Calculated properties

| Formula | Symmetry | expt. | Method | Calculated band gap [eV] |
|---|---|---|---|---|
| PuNaKF6 | #163 | - | HSE | 3.97 |
| UCuFrS3 | #63 | - | HSE | 2.18 |
| Rh2ZrIn | Fm-3m | - | r²SCAN | 0.00 |
| Nb3Se5 | #1 | - | HSE | 0.00 |
| Sn3WP6O24 | #146 | - | r²SCAN | 3.15 |
| C14 Laves phase Tc2Zr | - | band gap 0 eV (C14, a metal, no gap) | r²SCAN | 0.00 |
| InMg8 | #139 | - | r²SCAN | 0.00 |
| CaRb3As2O6 | #164 | - | HSE | 0.00 |